optB88-vdW//rev-vdW-DF2 run on reaction Ni(tmeda)Cl2* + SiCl3* → Ni(tmeda)Cl* + SiCl4* on Ni-terminated δ-Ni2Si(100) (axes b < a < c), tmeda: tetramethylethylenediamine (remark: this method puts whole depositions too far uphill) finished: energy of reaction with all species adsorbed separately = -0.08 eV
ωB97M-V//r²SCAN+rVV10 run on β-Si3N4(0001) with surface group densities of 6.0 nm⁻² (OH) and 6.0 nm⁻² (NH), reaction BuSH → SBu* + H* (by S-H scission, opening one of the surface's Si-N bonds; BuSH = butanethiol), 1.50 nm² supercell (remark: not checked against measurements; the slab has a lower form) finished: ΔE_rxn (separated reactants → adsorbed products) = 1.06 eV
rev-vdW-DF2//r²SCAN+rVV10 run on (2×1)-reconstructed Si(100) surface with each dimer atom capped by a single F, etch step (*Si)2(*SiF)SiF + F2(g) → (*Si)(*SiF)SiF2 + *SiF (F2 breaking the Si-Si back bond; doped with As; As in place of a subsurface Si, two bonds from the site), 1.18 nm² surface cell (remark: not checked against measurements; a state is metallic, and so sensitive to the k-mesh; for very heavy doping, and the dopant's effect is uncertain by about 0.1 eV) finished: energy change on forming the product from the separated reactants = -6.69 eV
r²SCAN+rVV10//rev-vdW-DF2 run on reaction Ir(C2H4)2(acac)* → Ir(CH3C(O)CC(CH3)O)(C2H4)2* + H* on Ir(111), acac: acetylacetonate (remark: this method puts whole depositions too far uphill) finished: energy of reaction with all species adsorbed separately = -0.51 eV